Simulation summary

crystal & symmetry & theory & remark & highest zone-center phonon [cm-1] \\
\hline
GaB2P3 & I-4m2 & PET-MAD-S 1.6 (machine-learned potential) & without LO-TO splitting & 739 \\